Calculated properties

## Hf2ZnN [R-3m]
PBEsol results
volume: 15 Å³ per atom